Tricarbonyl(1,3-cyclohexadiene)ruthenium adsorbed on amorphous Si3N4 with 4.3 NH2 and 4.3 NH per nm² (1.16 nm² cell) was studied in transition-state theory on optB88-vdW//r2SCAN+rVV10 (remark: not checked against measurements; one patch of a glass that a learned potential made; the slab has a lower form), where its activation energy for molecular desorption from the Arrhenius equation at 250 °C equals 0.81 eV, its log10 of the molecular desorption rate constant in s⁻¹ at 150 °C equals 8.1, its log10 of the molecular desorption rate constant in s⁻¹ at 250 °C equals 10.0, its log10 of the molecular desorption rate constant in s⁻¹ at 350 °C equals 11.2 and its log10 of the molecular desorption rate constant in s⁻¹ at 450 °C equals 12.1. one adsorbed Pd atom at an A-type step (square, {100}-like step face) on Pd(111) was studied in RPBE (remark: the same calculation in r2SCAN+rVV10 missed its lab check on barriers; the slab's magnetism may be an artefact), where its terrace hopping barrier, upper terrace equals 0.108 eV, its step-edge diffusion barrier (hopping along the step's foot) equals 0.401 eV, its energy barrier for an adatom at the upper step edge to hop down to the lower terrace equals 0.518 eV, its excess energy of the hop-down transition state over the terrace-hop transition state equals 0.402 eV, its step-down diffusion barrier via atomic exchange, relative to the upper-edge site equals 0.421 eV and its step-edge (Ehrlich–Schwoebel) barrier for interlayer exchange, descent saddle minus terrace saddle equals 0.305 eV. Within HSE06 on r2SCAN geometries, a Ga atom (bonded to 5 O; 3.89 Å from the defect) at an O vacancy holding one H (charge -1; as H on metal; the missing O was bonded to 1 In and 3 Zn; nearest metals Ga at 1.5 Å, In at 1.8 Å, Zn at 2.5 Å, Zn at 2.6 Å and Zn at 3.3 Å) in amorphous InGaZnO_x (In/Ga/Zn molar ratio 1/1/4) (remark: such values missed their lab check; a learned potential made the glass; metals trap two of the electrons, and in HSE06 such forms are almost never as stable as charge +1) is found to have a ⁷¹Ga quadrupolar coupling constant C_Q of -16.4 MHz. fluorine interstitial defect in a-Ga-Zn-O, Ga/Zn = 1/5 (fluoride site at q = -1, F–Zn bond lengths 2.00, 2.14 and 2.37 Å, EF at the CBM, referenced to ½F2) was studied in DD-PBE0 (remark: a learned potential made the glass; not checked against measurements; one site in one model), where its energy required to form the defect in charge state -1 equals -3.69 eV. Sc-doped wurtzite AlN with Sc on 29.2% of cation sites (unstressed, disorder represented by a single Al34Sc14N48 quasirandom cell) was studied in r2SCAN+rVV10 (remark: this method missed its lab check), where its electronic dielectric constant in the basal plane equals 4.88 and its εzz^∞ (z ∥ c) equals 5.10. the reaction Ta(N(CH3)2)2(NH2)* → Ta(HN(CH3)2)(N(CH3)2)(NH)* on N-terminated ε-TaN(10-11) was studied in harmonic transition-state theory on r2SCAN+rVV10//rev-vdW-DF2 (remark: the same calculation in rev-vdW-DF2 missed its lab check on barriers), where its log10 k_fwd (s⁻¹) at 200 °C equals 1.7, its log10 k_fwd (s⁻¹) at 300 °C equals 3.7, its log10 k_fwd (s⁻¹) at 400 °C equals 5.0 and its log10 of the reverse rate constant in s⁻¹ at 300 °C equals 2.4. Within PBE0-D3(BJ)//ωB97X-D3(BJ), gaseous VH3 (name: vanadium trihydride) (remark: not checked against measurements) is found to have an ionisation energy (vertical) of 9.48 eV, an adiabatic ionization energy (AIE) including structural rearrangement of the cation of 6.85 eV, a VEA of 1.13 eV, an AEA of 1.50 eV and a VDE of the anion of 1.72 eV. Within RPBE, the La adatom on Si-terminated ThSi2-type LaSi2(001) (ideal cut, lowest-energy termination) (remark: not checked against measurements; this ideal face wouldn't be stable in equilibrium) is found to have an effective formation energy E_f,eff at T = 300 °C, referenced to the stoichiometric bulk of 1.91 eV. the gas-phase ion-pair process e⁻ + RuH(PF3)3 → RuH(PF3)2⁺ + PF3⁻ + e⁻ was studied in r2SCAN-D4//ωB97X-D3(BJ) (remark: not checked against measurements), where its thermodynamic threshold (T = 0 K) equals 9.06 eV. the gas-phase ligand exchange RhCl3 + Zn(C2H5)2 → Rh(C2H5)Cl2 + Zn(C2H5)Cl was studied in ωB97X-D3(BJ), where its length of the reacting Zn–C bond in the second reactant equals 1.96 angstrom, its Zn–C Mayer bond order in the second reactant (reacting bond) equals 0.97 and its q_Hirshfeld(Zn) in reactant 2 equals 0.48 e. Within RPBE//rev-vdW-DF2, the elementary step SiH2Cl* + * → SiHCl* + H* on tetragonal WSi2(112) with Si termination is found to have a barrier height from the adsorbed reactant to the transition state of 0.59 eV. Within optB88-vdW//rev-vdW-DF2, the reaction Ir(acac)* + O* → Ir* + CH3C(O)2CHC(CH3)O* on Ir(111) (acac: acetylacetonate) (remark: this method puts whole depositions too far uphill) is found to have a reaction energy with each species adsorbed separately of 0.67 eV. Within HSE06 on r2SCAN+rVV10 geometries, Lu-doped wurtzite Al0.75Sc0.25N with Lu on 12.5% of cation sites (zero stress, one Al30Sc12Lu6N48 SQS supercell, best unconstrained minimum-energy path found for switching 48 f.u.) is found to have a computed band gap Eg (at the transition state) of 3.66 eV. Within ωB97M-V//ωB97X-D3(BJ), the gas-phase ion-pair formation e⁻ + Si(NMe2)3(OiPr) → Si(NMe2)3⁺ + OiPr⁻ + e⁻ (remark: not checked against measurements) is found to have a thermodynamic threshold (T = 0 K) of 8.41 eV. polar o-ZrO2 with 6.25% of the cations replaced by Gd and 1.56% of the O sites left vacant as compensation ((001) layer under equibiaxial strain of -3%, one Zr30Gd2O63 special quasi-random cell, domain-wall-free switching through Pbcm with oxygen displaced across the cation layers) was studied in r2SCAN+rVV10 (remark: this method missed its lab check; real films switch at far lower fields), where its intrinsic Ec from the steepest slope of the path (forward) equals 17.7 MV/cm and its backward intrinsic coercive field (maximum-slope estimate from the switching path) equals 14.6 MV/cm. Within PBEsol on HSE06 geometries, a C–Au defect pair (C_i–Au_Si) in diamond cubic Si [No. 227] (charge state -2, total spin 1/2, point group approx. Cs) (remark: another electronic state than HSE06's) is found to have a net spin magnetization summed over all Au sites of 0.11 electrons, a net spin magnetization summed over all C sites of 0.04 electrons and a net spin magnetization summed over all Si sites of 0.86 electrons. Within r2SCAN+rVV10, the reaction Mg-O + HF → Mg-F + H-O of one molecule with one Mg-O bond in glassy MgSiO3 (for a single typical 2.03 Å bond, target Mg 5-fold coordinated by O, leaving O attached to 1 Si and 2 Mg at 121° and 124° to the bond) (remark: a learned potential made the glass; other bonds change too; the molecule falls apart with no barrier; the attacked bond doesn't fully break) is found to have a change in zero-point energy on reaction (from the free molecule and the empty glass) of 0.12 eV. A C atom (bonded to 2 C and N) of intact adsorbed aniline on clean m-HfO2(001) (adsorption density 0.95 nm⁻²) was studied in r2SCAN ΔSCF on r2SCAN+rVV10 geometries (remark: not checked against measurements; the surface is metastable, as it has a lower form), where its C 1s binding energy minus that of C attached to N and 2 C in gas-phase C₆H₅NH₂ equals 0.17 eV, its initial-state part of the C 1s shift (relative to C bonded to N and 2 C in gaseous aniline) equals 1.33 eV and its final-state (screening) part of the C 1s shift (relative to C bonded to N and 2 C in gaseous aniline) equals -1.16 eV. An O atom (bonded to 2 In and 1 Ga; 2.99 Å from the defect) at an O vacancy holding one H (charge +1; as H on metal; the missing O was bonded to 1 In, 1 Ga and 2 Zn; nearest metals Zn at 1.6 Å, In at 2.0 Å, Ga at 2.5 Å, Zn at 3.1 Å and Zn at 3.3 Å) in amorphous InGaZnO_x (In/Ga/Zn molar ratio 1/1/2) was studied in LAK on r2SCAN geometries (remark: such values missed their lab check; a learned potential made the glass; includes a lasting rearrangement of the glass), where its ¹⁷O quadrupole coupling C_Q (eQV_zz/h) equals 4.49 MHz. MeOH adsorbed on bare bixbyite In2O3(111) (molecular adsorption, coverage 0.56 nm⁻²) was studied in r2SCAN+rVV10, where its Bader net charge on the adsorbed molecule or its fragments equals 0.01 e and its E_vac(after adsorption) − E_vac(before adsorption) equals -0.31 eV. Pt_6 on single-layer WSe2 (most stable configuration found, no reaction with the surface) was studied in rev-vdW-DF2 (remark: the same calculation in r2SCAN+rVV10 missed its lab check; the program warned about an electronic state), where its energy released per atom when isolated adatoms aggregate into the cluster (positive if exothermic) equals 1.25 eV, its dissociation energy for loss of one atom as an isolated adatom equals 1.87 eV, its E_form per atom (vs. bulk metal) equals 1.98 eV, its cohesive energy per atom of the adsorbed cluster, including its bonding to the surface, vs. free atoms (positive = bound) equals 3.92 eV, its binding energy relative to separate adsorbed clusters of 4 and 2 atoms (positive if bound) equals 2.79 eV and its binding energy relative to separate adsorbed clusters of 3 and 3 atoms (positive if bound) equals 2.88 eV. Within LAK on r2SCAN geometries, an O atom (bonded to 2 In, 1 Ga and 1 Zn; 3.11 Å from the defect) at an O vacancy (charge 0; the missing O was bonded to 2 In and 2 Zn; nearest metals In at 1.7 Å, Zn at 2.1 Å, In at 2.2 Å, Zn at 2.6 Å and Ga at 3.2 Å) in amorphous InGaZnO_x (In/Ga/Zn molar ratio 3/1/1) (remark: such values missed their lab check; a learned potential made the glass) is found to have a ¹⁷O quadrupole coupling C_Q (eQV_zz/h) of 2.77 MHz. Within r2SCAN+rVV10, Ni_2 cluster on the clean GaN(10-10) surface (lowest in energy among the flat-lying isomers) is found to have a smallest Ni-Ni separation within the cluster of 2.29 angstrom, a distance to the nearest surface N atom of 1.91 angstrom, a cluster charge by Bader (QTAIM) partitioning of 0.36 e, a sum of the Hirshfeld spin moments of the cluster atoms of 2.2 μB and a metal–support adhesion energy of the whole cluster, with the free cluster held in its adsorbed shape (positive if bound) of 4.96 eV. La-doped wurtzite Ga0.75Sc0.25N with La on 16.7% of cation sites (stress-free, one Ga28Sc12La8N48 SQS, homogeneous ferroelectric reversal along the path through the layered-hexagonal nonpolar reference) was studied in LDA (remark: the same calculation in r2SCAN+rVV10 missed its lab check; real films switch at far lower fields), where its intrinsic Ec from the steepest slope of the path (forward) equals 18.4 MV/cm and its backward intrinsic coercive field (maximum-slope estimate from the switching path) equals 21.0 MV/cm. aq. H2O2 oxidation of InCl2(H2O)-SbH2 (In-Sb bond, InSb cluster model) (stepwise oxidation mechanism, 3 additional explicit waters, etchant concentration 1 mol/L) was studied in LC-ωPBE-D3(BJ)/SMD//B3LYP-D4 (remark: this method missed its lab check; includes the metal's uptake of water; the metal may hold too few waters), where its ΔG(separated reactants → reactant complex) at 25 °C equals 11.8 kJ/mol, its Gibbs energy of the first transition state relative to the separated reactants (Sb-O forms, O-O breaks and 3 H transfers, 25 °C) equals 137.4 kJ/mol, its Gibbs energy of the first intermediate relative to the separated reactants (with the bond whole and no new group other than water on the metal after the oxidant has split, 25 °C) equals -228.2 kJ/mol, its ΔG‡ of TS2 (2 H transfers) measured from the separated reactants at 25 °C equals -228.7 kJ/mol, its Gibbs energy of the second intermediate relative to the separated reactants (with the bond whole and no new group other than water on the metal after the oxidant has split, 25 °C) equals -260.9 kJ/mol and its ΔGPC relative to isolated reactants (T = 25 °C) equals -291.1 kJ/mol. Within RPBE//rev-vdW-DF2, the (110) surface of Ni2Si [Pnma] (outer planes as cut: Ni/Ni/Si/Si at depths of 0.0/0.4/0.5/0.7 Å, axes: 5.0 × 3.7 × 7.0 Å) (remark: not checked against measurements) is found to have a surface energy per unit area of 1.74 J m-2. Within r2SCAN-D4//PBE0-D3(BJ), the gas-phase reaction PH2(NHtBu) → PH2(NH2) + Me2C=CH2 (remark: not checked against measurements) is found to have a one-step activation enthalpy at 298 K of 259.9 kJ/mol. Within HSE06 (relaxed in HSE06), an interstitial O2 molecule in amorphous In-Ga-Zn oxide (In:Ga:Zn = 1:4:1) (at a site beside a void where it rests at charge 0 as a triplet O2 molecule, with O bonded to Zn at 2.37 Å, and O bonded to Zn at 2.50 Å) (remark: a learned potential made the glass; not checked against measurements, and a related check on crystals missed; one site in one model) is found to have an effective electron–electron correlation energy U of 0.71 eV. charge-compensated Al/Ce co-doped polar orthorhombic HfO2 (Pca2_1) with Al on 12.5% and Ce on 6.25% of cation sites and vacancies on 3.12% of O sites (unstressed, disorder represented by a single Hf26Al4Ce2O62 quasirandom cell) was studied in HSE (remark: not checked against measurements; the polar phase is strongly distorted), where its a-axis length equals 5.257 angstrom, its b-axis lattice parameter equals 4.992 angstrom and its lattice constant c equals 5.072 angstrom. gaseous CH2=CHCN (name: acrylonitrile) was studied in ωB97M-V//ωB97X-D3(BJ), where its C 2p character of the vertically ionized orbital equals 72 %, its N 2p character of the vertically ionized orbital equals 26 % and its √⟨r²⟩ of the orbital emptied upon vertical ionization equals 1.8 angstrom. Within HSE06 (relaxed in HSE06) + transition-state theory with r2SCAN prefactors, H interstitial in amorphous In-Ga-Zn-O (In:Ga:Zn = 2:1:3) (mean of the samples) (remark: a learned potential made the glass; the activation energy is too high, to judge by measurements) is found to have a base-10 logarithm of the defect diffusivity in cm²/s at 100 °C, Fermi energy at the conduction band edge, with trapping at charge -1 of -18.8, a base-10 logarithm of the defect diffusivity in cm²/s at 200 °C, Fermi energy at the conduction band edge, with trapping at charge -1 of -15.1, a base-10 logarithm of the defect diffusivity in cm²/s at 300 °C, Fermi energy at the conduction band edge, with trapping at charge -1 of -12.7 and a base-10 logarithm of the defect diffusivity in cm²/s at 400 °C, Fermi energy at the conduction band edge, with trapping at charge -1 of -11.0. the gas-phase dissociation HNEtMe → CH2NHMe + CH3 (parent molecule: ethylmethylamine) was studied in CCSD(T)//ωB97X-D3(BJ) (remark: not checked against measurements), where its dissociation energy at 0 K equals 3.46 eV.